Compound; System; Functional; Remark; Result
otherwise hydrogen-terminated Si(110) surface; band of the bend of SiH bonded to three Si (6 modes per cell) at the reacting site after the step SiHCl3(g) → SiHCl2* + Cl* (at two bonded surface atoms (bare Si and bare Si)), 1.3 nm² surface cell; rev-vdW-DF2; "not checked against measurements; the product may have lower forms"; infrared intensity I_⊥ (per cell, field perpendicular to the surface plane) 2.8 km/mol
a-SiO₂ with 4.1 surface OH sites per nm²; "band of the skeletal bend at CH bonded to two C and Hf (the lower in wavenumber of 2 such; 2 modes per cell) at the reacting site before the step O-H* + O-Hf(C5H5)(NMe2)2* → (O)2Hf(C5H5)(NMe2)* + HNMe2 (earlier: HfCp(NMe2)3 binds at O-H and loses NMe2 as HNMe2), 1.5 nm² surface cell"; PBEsol; "not checked against measurements; one small patch, and a learned potential made the glass"; infrared intensity I_⊥ (per cell, field perpendicular to the surface plane) 0.1 km/mol
(0001) face of beta-Si₃N₄ carrying 6.0 NH₂ sites and 6.0 NH sites per nm²; band of the symmetric N-H stretch of weakly hydrogen-bonded NH2 bonded to Si (2 modes per cell) at the reacting site after the step N-H* + Si(nPr)Cl3 → N-Si(nPr)Cl2* + HCl, 1.5 nm² surface cell; PBEsol; "not checked against measurements; the product may have lower forms"; infrared intensity I_⊥ (per cell, field perpendicular to the surface plane) 2.6 km/mol
AlN(10-10), with one NH2 on each top Al and one H on each top N; "band of the bend of NH bonded to three Al (the 2nd highest in wavenumber of 4 such; one mode per cell) at the reacting site after the step N-H* + SiMe3(NMe2) → N-SiMe3* + HNMe2, 0.9 nm² cell"; PBEsol; "not checked against measurements; the product may have lower forms; rough, from few k-points"; integrated IR absorption intensity per cell, summed over both in-plane polarisations 510 km/mol